| formula | system | theory | remark | result |
|---|---|---|---|---|
| aqueous cleavage of the Ge-O bond of Ge(GeH3)(OH)2-OGeH3 (a cluster model of germanium's native oxide) by H2O2 (keeping its O-O bond) | microsolvated by 3 extra waters, 1 mol/L etchant, associative route, not the most favorable path found | LC-ωPBE-D3(BJ)/SMD//B3LYP-D4 | this method missed its lab check | Gibbs energy barrier at 25 °C (largest rise from the reactants or any minimum reached first) 88.8 kJ/mol |
| amorphous indium gallium zinc oxide with an atomic ratio of In:Ga:Zn = 1:3:6 | O atom (neighbours Zn at 2.04 Å (which has 4 O), Ga at 2.07 Å (5 O), In at 2.17 Å (5 O), In at 2.24 Å (6 O)), no defects, quench #6, broadening = 1 eV, energy calibrated to expt. ZnO peak | r2SCAN with a full core hole | not checked against measurements; a learned potential made the glass | peak cross-section of the O K-edge absorption (1st of 3 peaks) 0.95 Mb; peak cross-section of the O K-edge absorption (2nd of 3 peaks) 1.09 Mb; peak cross-section of the O K-edge absorption (3rd of 3 peaks) 0.38 Mb |